{"compound": "NiAl4 intermetallic", "space_group": "R-3m", "system": "(10-11) face, 9.8 Å film", "method": "DFT-PBE", "work function [eV]": 4.0}
{"compound": "zinc-blende CSn", "space_group": "F-43m", "system": "substitutional N impurity at the C site, 1 in 16", "method": "DFT-PBEsol", "lattice constant a [Å]": 5.033, "mean distance from the doped site to its 4 nearest neighbours [Å]": 2.201, "change in volume per atom [%]": 0.015}
{"compound": "In5GaSe6 (indium gallium selenide)", "space_group": "Cm", "system": "sheet, 2 layers", "method": "HSE06@PBE", "computed band gap [eV]": 1.6}
{"compound": "fcc Cu(001)", "system": "5.4 Å film", "method": "MACE-MPA-0 (machine-learned potential)", "surface energy [J/m2]": 1.4, "observed": "Cu (Fm-3m): mean surface energy = 1.725 J/m² (crystal-vapour)"}
{"compound": "matlockite-type BrCaH", "system": "sheet, 2 layers", "method": "DFT (LDA)", "cleavage energy [J/m2]": 0.2}
{"compound": "Bi3SbSeTe5", "space_group": "Cm", "system": "sheet, 1 layer", "method": "r2SCAN+rVV10", "remark": "doubtful", "ionization energy [eV]": 5.6}
{"compound": "COZr6", "space_group": "P312", "method": "DFT-PBEsol", "formation energy [eV/atom]": -1.0}
{"compound": "WZ AsGa(11-20)", "system": "10.1 Å film", "method": "DFT-PBE", "surface energy [J/m2]": 0.5, "observed": "AsGa (zinc-blende, F-43m): surface energy = 0.86 J/m² ((110) face)"}
{"compound": "SSb2SeTe", "space_group": "R3m", "system": "sheet, 3 layers", "method": "HSE06@PBE", "computed band gap [eV]": 0.6}
{"compound": "CdSnSb2 (cadmium tin antimonide)", "space_group": "P3m1", "system": "neutral Sb vacancy (next to 3 Cd and 1 Sn), 36-atom cell, from the pure elements", "method": "PET-MAD-S 1.6 (machine-learned potential)", "formation energy [eV]": 1.0}
{"compound": "HfNF", "space_group": "P-1", "method": "DFT-PBE", "remark": "without LO-TO splitting", "highest zone-center phonon frequency [cm-1]": 849}
{"compound": "zinc-blende AlN(110)", "system": "10.9 Å film", "method": "RPBE", "surface energy [J/m2]": 2.3}
{"compound": "ordered MoTe1.5S0.5", "space_group": "Cm", "system": "sheet, 2 layers", "method": "GLLB-SC", "computed band gap [eV]": 0.9}
{"compound": "rock-salt ZrN", "space_group": "Fm-3m", "system": "(110) surface, 8.1 Å film", "method": "PET-OMat-S (machine-learned potential)", "surface energy [J/m2]": 2.3}
{"compound": "YLuZn17 intermetallic", "space_group": "R3m", "method": "PET-OMat-S (machine-learned potential)", "formation energy [eV/atom]": -0.2}
{"compound": "Cs2F6Si(110)", "space_group": "Fm-3m", "system": "9.4 Å film", "method": "DFT-r2SCAN", "surface energy [J/m2]": 0.2}